Computed values

With a mean-field microkinetic model on rev-vdW-DF2 (worse than guessing on published processes), we obtain for thermal ALD of Al3Ti on Al-terminated Al3Ti(110) from Ti(N(CH3)2)2Cl2, then AlH(CH3)2 (doses: 10 Pa for 2 s then 100 Pa for 10 s, with 5 s purges) (remark: this model missed its lab check; growth from the precursor alone may be false; the model has no sink for the precursor's carbon, so any that stays limits growth; saturation is unsure, as dense layers rebuild the surface; the cycles deposit an excess of the co-reactant's metal, off the film's composition, with solid AlN favoured; the co-reactant alone keeps depositing its own metal; may be a numerical spike) a net areal density of Al atoms added per cycle at 100 °C of 63 atoms/nm² and a net areal density of Ti atoms added per cycle at 100 °C of 0.26 atoms/nm².

Calculations on thermal ALD of TiAl on Al-terminated γ-TiAl(110) from Ti(N(CH3)2)2Cl2, then Al(CH3)3, then H2 (doses: 10 Pa for 2 s then 100 Pa for 10 s then 100 Pa for 10 s, with 5 s purges) with a mean-field microkinetic model on r²SCAN+rVV10//rev-vdW-DF2 (worse than guessing on published processes) (remark: this model missed its lab check; growth from the precursor alone may be false; the model has no sink for the precursor's carbon, so any that stays limits growth; saturation is unsure, as dense layers rebuild the surface; the slab's lower magnetic state isn't used; no growth of TiAl, with solid TiC favoured; that may be false, as this functional puts deposition too far uphill; not yet steady) yield a net areal density of Al atoms added per cycle at 100 °C of -0.0060 atoms/nm², a net areal density of Ti atoms added per cycle at 100 °C of 0.00 atoms/nm², a net areal density of Al atoms added per cycle at 200 °C of 0.051 atoms/nm² and a net areal density of Ti atoms added per cycle at 200 °C of 0.00 atoms/nm².

Calculations on thermal ALD of CuAl2 on Al-terminated θ-CuAl2(001) from Cu(P(CH3)3)Cp, then Al(CH3CH(CH2)CH3)3 (doses: 10 Pa for 2 s then 100 Pa for 10 s, with 5 s purges) with a mean-field microkinetic model on optB88-vdW//rev-vdW-DF2 (worse than guessing on published processes) (remark: this model missed its lab check; the precursor already loosens a ligand as it lands; the model has no sink for the precursor's carbon, so any that stays limits growth; saturation is unsure, as dense layers rebuild the surface; unlimited, CVD-like growth from an endless supply of gas, off the film's composition, with solid C favoured; the amount may depend on the film's assumed reach; the co-reactant alone keeps depositing its own metal) yield a net areal density of Al atoms added per cycle at 300 °C of 7.6e+06 atoms/nm², a net areal density of Cu atoms added per cycle at 300 °C of 32 atoms/nm², a net areal density of Al atoms added per cycle at 400 °C of 7.2e+06 atoms/nm² and a net areal density of Cu atoms added per cycle at 400 °C of 32 atoms/nm².

With a mean-field microkinetic model on optB88-vdW//rev-vdW-DF2 (worse than guessing on published processes), we obtain for thermal ALD of RuAl on Al-terminated RuAl(100) from Ru3(CO)12, then Al(CH3)3, then H2 (doses: 10 Pa for 2 s then 100 Pa for 10 s then 100 Pa for 10 s, with 5 s purges) (remark: this model missed its lab check; growth from the precursor alone may be false; the model has no sink for the precursor's carbon, so any that stays limits growth; no growth of RuAl, with solid C favoured; that may be false, as this functional puts deposition too far uphill) a net areal density of Al atoms added per cycle at 100 °C of 0.00 atoms/nm², a net areal density of Ru atoms added per cycle at 100 °C of 0.00 atoms/nm², a net areal density of Al atoms added per cycle at 200 °C of 0.00 atoms/nm² and a net areal density of Ru atoms added per cycle at 200 °C of 0.00 atoms/nm².

With a mean-field microkinetic model on optB88-vdW//rev-vdW-DF2 (worse than guessing on published processes), we obtain for thermal ALD of IrAl on Al/Ir-terminated IrAl(110) from Ir(C2H4)2Cp, then AlCl3, then H2 (doses: 10 Pa for 2 s then 100 Pa for 10 s then 100 Pa for 10 s, with 5 s purges) (remark: this model missed its lab check; the model has no sink for the precursor's carbon, so any that stays limits growth; no growth of IrAl; that may be false, as this functional puts deposition too far uphill; not yet steady) a net areal density of Al atoms added per cycle at 100 °C of -0.0060 atoms/nm² and a net areal density of Ir atoms added per cycle at 100 °C of 0.013 atoms/nm².

Calculations on thermal ALD of CoAl on Al/Co-terminated CoAl(110) using Co(CH2CHCH2)(CO)3 and then Al(C2H5)3 (doses: 10 Pa for 2 s then 100 Pa for 10 s, with 5 s purges) with a mean-field microkinetic model on RPBE//rev-vdW-DF2 (worse than guessing on published processes) (remark: this model missed its lab check; growth from the precursor alone may be false; the model has no sink for the precursor's carbon, so any that stays limits growth; no growth of CoAl, with solid C favoured; that may be false, as this functional puts deposition too far uphill; the co-reactant alone keeps depositing its own metal; not yet steady) yield a net areal density of Al atoms added per cycle at 400 °C of 0.41 atoms/nm² and a net areal density of Co atoms added per cycle at 400 °C of 0.00 atoms/nm².

With a mean-field microkinetic model on rev-vdW-DF2 (worse than guessing on published processes), we obtain for thermal ALD of NiAl on Al/Ni-terminated NiAl(110) from Ni(PF3)4, then Al(N(CH3)2)3, then H2 (doses: 10 Pa for 2 s then 100 Pa for 10 s then 100 Pa for 10 s, with 5 s purges) (remark: this model missed its lab check; the cycles deposit an excess of the co-reactant's metal, with solid C favoured) a net areal density of Al atoms added per cycle at 300 °C of 47 atoms/nm² and a net areal density of Ni atoms added per cycle at 300 °C of 0.00 atoms/nm².

Calculations on thermal ALD of RhAl on Al/Rh-terminated RhAl(110) from Rh(C2H4)2Cp, then AlCl3, then H2 (doses: 10 Pa for 2 s then 100 Pa for 10 s then 100 Pa for 10 s, with 5 s purges) with a mean-field microkinetic model on r²SCAN+rVV10//rev-vdW-DF2 (worse than guessing on published processes) (remark: this model missed its lab check; the model has no sink for the precursor's carbon, so any that stays limits growth; no growth of RhAl, with solid C favoured; that may be false, as this functional puts deposition too far uphill; not yet steady) yield a net areal density of Al atoms added per cycle at 100 °C of 0.00 atoms/nm² and a net areal density of Rh atoms added per cycle at 100 °C of 0.087 atoms/nm².